Q: What does PBE give for W3Mo2 (space group C2/m)?
A: The volume is 16.0 Å³/atom.